Simulation summary

## BiCoCuSn in P3m1
SevenNet-l3i5 (machine-learned potential) results
second-order elastic constant C44: 38.04 GPa
ν_H: 0.402
longitudinal wave velocity of the polycrystalline aggregate: 3.470 km/s
polycrystalline transverse sound velocity: 1.405 km/s
Θ_D (elastic): 176.9 K